Simulation summary

[ωB97X-D3(BJ)] gaseous V(NtBu)F3⁺, doublet, cation of: (tert-butylimido)trifluorovanadium (remark: the ion is at best metastable): V–N interatomic distance = 1.790 Å, minimum center–ligand bond length r(V–F) = 1.681 Å, longest V–F distance from the central atom to a ligand = 1.704 Å, min ∠F-V-F = 108 degrees, θ_max(F–V–F) = 123 degrees, smallest F–V–N bond angle = 104 degrees